{"compound": "rhombohedral Ca2SbSe7Y6", "space_group": "R-3m", "method": "DFT (r2SCAN)", "width of the hyperbolic range of photon energy [eV]": 0.29, "chroma C*": 12, "lightness L*": 54, "redness a*": 7, "yellowness b*": 9, "least plasma energy over polarisations [eV]": 0.84}
{"compound": "hexagonal LaSi2 (lanthanum disilicide)", "space_group": "P6/mmm", "method": "DFT (r2SCAN)", "width of the hyperbolic range of photon energy [eV]": 0.00, "chroma C*": 5, "lightness L*": 82, "redness a*": -1, "yellowness b*": 5, "least plasma energy over polarisations [eV]": 4.27}